DFT results

perovskite-type CaTiO₃ in which tin replaces 2 of the titanium atoms in 8 formula units, single quasirandom configuration, fully relaxed at zero pressure / r²SCAN+rVV10 (remark: not checked against measurements) / formation energy relative to 0.75 perovskite CaTiO₃ + 0.25 perovskite CaSnO₃ 33.5 meV per formula unit